Compound; Symmetry; System; Theory; Volume [Å³ per atom]
In2Cu5Ir5; P2/c; 2 + 2 superlattice; PBEsol; 14.2
trigonal CoNiIr4Si4; P-3m1; 1 + 1 superlattice; PBEsol; 13.2
tetragonal TaVIr2; P4/mmm; 1 + 1 superlattice; PET-OMat-S (machine-learned potential); 15.0
TiTaWCo; F-43m; -; PBEsol; 14.7